First-principles data

[hybrid DFT (HSE06)] interstitial hydrogen near the interface between amorphous Al2O3 and the underlying amorphous SiO2, within amorphous SiO2, 4.7 Å off interface 1, attached to 1 O in charge state q = +1, to 1 Si in charge state q = -1 (remark: one site in one model; includes a wider rearrangement of the stack; not converged with the cell's size; this method missed its lab check): thermodynamic charge-state transition energy (+1/-1) measured from the valence band top of amorphous Al2O3 = 4.12 eV, (+1/-1) charge transition level below the CBM of amorphous Al2O3 = 1.32 eV, thermodynamic charge-state transition energy (+1/-1) measured from the valence band top of amorphous SiO2 = 4.63 eV, (+1/-1) charge transition level below the CBM of amorphous SiO2 = 2.84 eV